DFT results

PBE gives Mn2Al5(100) (P4/mbm) (thickness t = 4.4 Å) a mean nearest-neighbor separation of 2.550 Å, a slab thickness between the outermost nuclei of 4.279 Å and a minimum distance between any two atoms of 2.535 Å.